Calculated properties

Rh2Pd [I4/mmm], Ru_{Rh}, 1 of 18 replaced
functional: PBEsol
mean density of states in a window of roughly ±0.4 eV centred on EF: 1.544 states/eV per atom